First-principles data

ferroelectric orthorhombic zirconia, Kᵢ defect by r2SCAN → voltage for one added K atom -4.32 V, volume that one added K atom takes up 55.7 Å³, change of the cell's net moment with one K atom added 1 μB
Nb1 O4 Si1 in I4₁/amd, tetragonal, Kᵢ defect by r2SCAN → voltage for one added K atom -4.94 V, volume that one added K atom takes up 27.6 Å³, change of the cell's net moment with one K atom added 1 μB
scandium oxide in R-3c, rhombohedral, Kᵢ defect by r2SCAN (remark: with one Sc atom pushed out of its site) → voltage for one added K atom -5.17 V, volume that one added K atom takes up 22.2 Å³